First-principles data

Cu₂GeSe₃ (space group Cmc2₁) | HSE06 hybrid DFT | longest distance from Cu to its first shell of neighbours: 2.451 Å